Calculated properties

BaPtGa in P6₃/mmc, No. 194 was studied in LDA (VWN) (remark: doubtful), where its average DOS within approximately ±0.2 eV of the Fermi level equals 0.700 states/eV per atom. Within HSE, Na₄AuIBrCl in P2/m, No. 10 (-1.6% uniaxial strain along [001]) is found to have a calculated electronic band gap of 2.9 eV. Within MACE-MPA-0 (machine-learned potential), Li₂Ba₂PAs in P6̄m2, No. 187 (remark: without LO-TO splitting) is found to have an ω_max(Γ) of 304 cm⁻¹. Sc₃InN₄ in Pm3̄m, No. 221 (at 6 GPa) was studied in PET-OMat-S (machine-learned potential), where its average lattice thermal conductivity at room temperature equals 19.25 W/(m K) and its isotopically pure lattice thermal conductivity κ_pure at room temperature, averaged over x, y and z equals 19.26 W/(m K). Within GGA-PBEsol, HgCd₂STe₂ in C2, No. 5 (remark: doubtful: the gap is so narrow that the bands may be inverted) is found to have an electron effective mass m* of 0.29 m_0. Within GGA-PBEsol, HgZn₄Te₄S in I4̄, No. 82 is found to have an enthalpy of formation of -0.4 eV per atom. Within PET-OMat-S (machine-learned potential), Ca₂Rh₃Ni in R3̄m, No. 166 is found to have a mean atomic volume of 17 A^3/atom. Within LAK, TaInSe2 in P-6m2 is found to have an average DOS within approximately ±0.2 eV of the Fermi level of 0.512 states/eV per atom and a mean Fermi velocity ⟨vF⟩ of 4.451 10⁵ m/s.